Formula & Case & Theory & Lowest Hirshfeld spin population on one ethylmethylamido ligand & Highest Hirshfeld spin population on one ethylmethylamido ligand \\
\hline
gaseous AsH(NEtMe)2⁺ & doublet, cation of: bis(ethylmethylamino)arsine & ωB97X-D3(BJ) & 0.01 & 0.87 \\